Crystal & Case & Theory & Remark & Mean O 1s binding energy of 31 sites minus that of all O atoms in the defect-free film [eV] & O 1s core-level binding energy shift relative to the O average in the defect-free film (minimum over 31 sites) [eV] & O 1s BE shift vs. the defect-free film's O mean (highest of 31 sites) [eV] & O 1s XPS binding energy shift from the oxygen average of the defect-free film, mean of the 5 sites coordinated to 1 Ga and 1 Zn [eV] & Average O 1s chemical shift for oxygen bonded to 2 In (4 sites, relative to the mean oxygen binding energy in the defect-free film) [eV] & O 1s XPS binding energy shift from the oxygen average of the defect-free film, mean of the 6 sites coordinated to 2 In and 1 Zn [eV] \\
\hline
underdense amorphous InGaZnO$_{4}$ of density 5.24 g/cm³ & hydroxyl's O at interstitial H (charge +1) & LAK ΔSCF on r2SCAN geometries & a learned potential made the glass; without the cell's charged background, about 0.2 eV higher per unit of positive charge; some sites aren't minima in HSE06; some sites include a lasting rearrangement of the glass & 1.72 & 0.63 & 2.32 & 1.68 & 1.26 & 1.52 \\